Ge0.743Pb0.257Te (R3m), random alloy | hybrid DFT (HSE06) | separation between the VBM and the conduction-band edge close to wave vector (0.37, 0, 0.44): 1.18 eV | E$_g$ to the CB edge at the BZ-boundary k-point (0, 0, 1.5): 1.31 eV
WSSe (P63/mmc), random alloy | hybrid DFT (HSE06) | E$_c$(K) − E$_{VBM}$: 1.72 eV
IrSbS0.5Te0.5 (P213), random alloy | hybrid DFT (HSE06) | separation between the VBM and the conduction-band edge close to wave vector (0.2, 0.2, 0): 1.74 eV | separation between the VBM and the conduction-band edge close to wave vector (0.2, 0, 0): 1.77 eV | separation between the VBM and the conduction-band edge close to wave vector (0.48, 0.48, 0.48): 1.85 eV
Ti$_{0.5}$Zr$_{0.5}$S$_3$ (P2$_1$/m), chemically disordered alloy | hybrid DFT (HSE06) | separation between the VBM and the conduction-band edge close to wave vector (0.22, 0, −0.02): 1.78 eV | E$_g$ to the CB edge at the BZ-boundary k-point (0.5, 0, −0.5): 1.90 eV | E$_g$ to the CB edge at the BZ-boundary k-point (0.5, 0, 0): 1.91 eV
Ge0.938Mg0.062Se (Pnma), random alloy | hybrid DFT (HSE06) | separation between the VBM and the conduction-band edge close to wave vector (0, 0.38, 0): 1.53 eV | separation between the VBM and the conduction-band edge close to wave vector (0, 0.31, 0.23): 1.63 eV
Ag$_{0.75}$Cu$_{2.25}$PS$_4$ (Pmn2$_1$), chemically disordered alloy | hybrid DFT (HSE06) | separation between the VBM and the conduction-band edge close to wave vector (0, 0, 0.4): 2.38 eV
HgSTe (Te fraction 0.381) (P3$_2$21), chemically disordered alloy | hybrid DFT (HSE06) | separation between the VBM and the conduction-band M valley: 1.95 eV
Mg$_{0.233}$Zn$_{0.767}$SiAs$_2$ (I$\bar{4}$2d), chemically disordered alloy | hybrid DFT (HSE06) | separation between the VBM and the conduction-band edge close to wave vector (0.07, 0, 1): 1.95 eV | E$_g$ to the CB edge at the BZ-boundary k-point (0.5, 0.5, 0): 2.09 eV
Zr(S$_{0.872}$O$_{0.128}$)$_2$ (P$\bar{3}$m1), chemically disordered alloy | hybrid DFT (HSE06) | separation between the VBM and the conduction-band M valley: 2.12 eV | separation between the VBM and the conduction-band edge close to wave vector (0, 0.35, 0.33): 2.16 eV | separation between the VBM and the conduction-band edge close to wave vector (0, 0.26, 0.2): 2.41 eV
Sr$_{2.2}$Ba$_{0.8}$V$_2$O$_8$ (R$\bar{3}$m), chemically disordered alloy | hybrid DFT (HSE06) (remark: The cell didn't keep the structure that is given, since the atoms of one kind of site moved 0.18 Å together, so its values are those of a distorted form) | separation between the VBM and the conduction-band edge close to wave vector (0.38, 0, 1.13): 5.42 eV | energy gap to the conduction band edge at the Γ point: 5.62 eV
BaAgBi0.5P0.5 (P63/mmc), random alloy | hybrid DFT (HSE06) | separation between the VBM and the conduction-band M valley: 0.58 eV
InGaSe (In fraction 0.104) (P$\bar{6}$m2), chemically disordered alloy | hybrid DFT (HSE06) | energy separation between the VBM and the lowest conduction band at the L point: 1.98 eV
Bi$_2$O$_2$Te$_{0.875}$Se$_{0.125}$ (I4/mmm), chemically disordered alloy | hybrid DFT (HSE06) | E$_g$ to the CB edge at the BZ-boundary k-point (0.5, 0.5, 0): 0.53 eV
LiNb$_{0.375}$Ta$_{0.625}$O$_3$ (R3c), chemically disordered alloy | hybrid DFT (HSE06) | separation between the VBM and the conduction-band edge close to wave vector (0, 0.12, 0.01): 5.19 eV | separation between the VBM and the conduction-band edge close to wave vector (0.23, 0.38, 1): 5.23 eV | E$_g$ to the CB edge at the BZ-boundary k-point (0, 0.5, 1): 5.24 eV | separation between the VBM and the conduction-band edge close to wave vector (0.26, 0.27, 0.64): 5.26 eV | separation between the VBM and the conduction-band edge close to wave vector (0.23, 0.13, 0.13): 5.40 eV
SnSSe (Se fraction 0.5) (Pnma), chemically disordered alloy | hybrid DFT (HSE06) | energy gap to the conduction band edge at the Γ point: 1.37 eV | separation between the VBM and the conduction-band edge close to wave vector (0, 0.49, 0.12): 1.43 eV
Cu2CdGeTeSe3 (I-42m), random alloy | hybrid DFT (HSE06) | E$_g$ to the CB edge at the BZ-boundary k-point (0.5, 0.5, 0): 1.12 eV